First-principles data

crystal  symmetry  case  method  DOS within ~0.2 eV of EF [states/eV per atom]  Fermi-surface average of vF [10⁵ m/s]  spin polarization ratio near the Fermi energy [%]  highest spin magnetic moment among all atomic sites [μ_B]
AlFeMn2  P4/mmm  in the unit cell of Mn2FeGa  AM05  0.830  2.511  8.52  1.838